First-principles data

[r²SCAN] BaTi4S8 (space group R-3m), Se substituting for S (site 1 of 2), 3.12% Se: a = 6.892 Å, cell length c = 22.84 Å, mean distance between the dopant and its 3 nearest neighbours = 2.577 Å, change in average atomic volume = 0.096 %
[r²SCAN] Mn2Co21B6 (space group Fm-3m), Zn substituting for Co (3-fold site), 1 in 21: a = 10.46 Å, mean distance between the dopant and its 3 nearest neighbours = 2.200 Å, change in average atomic volume = 1.337 %
[r²SCAN] Mo3Al2C (space group P4132), Zr substituting for Mo, 1 in 12: a = 6.901 Å, mean distance between the dopant and its 2 nearest neighbours = 2.329 Å, change in average atomic volume = 2.121 %
[r²SCAN] monoclinic CoAg3Cu2 (space group C2/m, no. 12): a = 9.050 Å, b-axis lattice constant = 2.801 Å, cell length c = 7.493 Å, crystallographic density Dx = 9.688 g/cm3, avg. NN distance rNN = 2.598 Å, lattice parameter β (conventional cell) = 113.1 deg